We ran r²SCAN on Cd2Rb2F4BrCl [I4mm] (at 2 GPa) (remark: without LO-TO splitting) and found that its ω_max(Γ) is 419 cm⁻¹.